{"compound": "Cu₂CdSiSe₄", "space_group": "I-42m, #121", "system": "hydrogen at an interstitial site (Hᵢ)", "method": "r2SCAN, against HSE06's band edges", "donor ionization energy [eV]": 0.61, "acceptor transition level relative to the valence band maximum [eV]": 0.90, "energy separation between the deepest defect level and the nearest band edge [eV]": 0.61, "formation energy of H_i⁺ at the VBM [eV]": 1.02}
{"compound": "HfMnGe", "space_group": "Pnma", "method": "r²SCAN", "density [g/cm³]": 10.28, "energy relative to the most stable decomposition products [meV per atom]": 9, "atomisation energy per atom [eV per atom]": 5.11, "density of states at the Fermi level [per eV per atom]": 0.26}
{"compound": "Ti₅Ga₄", "space_group": "P6₃/mcm, #193", "method": "r²SCAN", "remark": "the magnetic order is undecided", "maximum local magnetic moment [μ_B]": 0.65, "μ0M [T]": 0.20, "absolute DOS spin polarization at EF [%]": 0.00, "magnetic energy difference ΔE = E_other − EFM (lowest-energy other order) [meV per magnetic atom]": 1}
{"compound": "PdTe₃", "space_group": "P-3m1, #164", "method": "r2SCAN+rVV10", "net magnetic moment μ [μB/atom]": 0.00}
{"compound": "Na5Fe6O12", "space_group": "P-1", "method": "r2SCAN+U+rVV10", "calculated band gap [eV]": 0.00}
{"compound": "NiTc₂O₈", "space_group": "C2/m, #12", "system": "(001) slab", "method": "r2SCAN+rVV10", "ionization energy (IE) calculated with a semilocal XC functional [eV]": 8.22, "semilocal EA [eV]": 5.69}
{"compound": "barium metaniobate", "space_group": "P-31m, #162", "method": "r²SCAN", "G [GPa]": 35, "elastic modulus [GPa]": 94}
{"compound": "Cu₂MgTiO₄", "space_group": "Pmn2₁, #31", "method": "r²SCAN", "remark": "no self-trapped carrier was found", "stabilization energy due to electron self-trapping [eV]": 0.00}